Simulation summary

At the DFT (PBEsol) level, rhombohedral Cd$_4$Se$_3$Te (#160) shows an atomic volume of 30 Å³/atom. At the HISS level, monoclinic IrNi$_3$B$_2$ (#12) shows an electronic density of states near the Fermi level (within about 0.4 eV) of 0.382 states/eV per atom.